BrCl3Ge2Y4 (P3m1) by HSEsol → E_f -1.62 eV/atom
ThCl2F2 (P2/c) by r²SCAN+rVV10 → E_f -3.51 eV/atom
AlLu3O6 (P21/c) by GGA-PBE → E_f -3.30 eV/atom
BeNiSc (Cmcm) by r²SCAN → K0 123 GPa